Computed values

amorphous InGaZnO4, O atom (neighbours Ga at 1.86 Å (which has 4 O), Zn at 1.95 Å (4 O), In at 2.13 Å (6 O); 1.99 Å from the defect) at an O vacancy (charge +2; the missing O was bonded to 2 Ga and 1 Zn; nearest metals Ga at 2.1 Å, Zn at 2.2 Å, Ga at 2.6 Å, Zn at 3.0 Å and In at 3.2 Å), 1 eV broadening, energy scale calibrated to ZnO's measured peak / r²SCAN with half a core hole (remark: not checked against measurements; a learned potential made the glass) / X-ray absorption cross-section σ at O K-edge peak 1 of 4 0.96 Mb / O K-edge absorption cross section at the 2nd of 4 peaks 1.12 Mb / photoabsorption cross-section σ at the 3rd of 4 O K-edge peaks 0.73 Mb / absolute height of the 4th of 4 oxygen K-edge XAS peaks 0.58 Mb